InHf3N (Pm-3m) by r2SCAN, from the optical spectrum → Drude plasma frequency 2.42 eV
AlIn4Zr5 (P4/m) by r2SCAN, from the optical spectrum → Drude plasma frequency 4.76 eV
Ti5O2 (C2/m) by r2SCAN+rVV10, from the optical spectrum → Drude plasma frequency 2.48 eV
Sn3Sc7N2 (I4/mmm) by r2SCAN, from the optical spectrum → Drude plasma frequency 2.33 eV
Y5CSe4 (R-3m) by r2SCAN, from the optical spectrum → Drude plasma frequency 4.27 eV
Sn2Zr (Fddd) by r2SCAN+rVV10, from the optical spectrum → Drude plasma frequency 4.73 eV
Sc6Ni2Cd (Immm), wavelength: 210, thickness: 10 by r2SCAN, from the optical spectrum → Drude plasma frequency 1.50 eV
La3B2N4 (Immm) by r2SCAN, from the optical spectrum → Drude plasma frequency 2.46 eV
In2Ti2N (R-3m) by r2SCAN, from the optical spectrum → Drude plasma frequency 4.40 eV
BaPd2In3 (P6/mmm) by r2SCAN, from the optical spectrum → Drude plasma frequency 5.75 eV
BiSc2As (P63/mmc) by r2SCAN+rVV10, from the optical spectrum → Drude plasma frequency 2.75 eV
Al2MnSi (P63/mmc) by r2SCAN, from the optical spectrum → Drude plasma frequency 3.09 eV
LiY6Ni2 (Immm) by r2SCAN, from the optical spectrum → Drude plasma frequency 1.63 eV
BiSc2Te (Pbcm) by r2SCAN+rVV10, from the optical spectrum → Drude plasma frequency 3.00 eV
ThCu3 (P63/mmc) by r2SCAN, from the optical spectrum → Drude plasma frequency 3.61 eV
InCu2Y2 (P4/mbm) by r2SCAN, from the optical spectrum → Drude plasma frequency 4.02 eV